near-interface Ge_In defect in a-Al2O3/In2O3(001) (bixbyite), 3.7 Å into the bixbyite In2O3 from interface 1; r2SCAN (remark: one site in one model; shallow levels aren't counted); charge state stable throughout the bixbyite In2O3 bandgap 1 e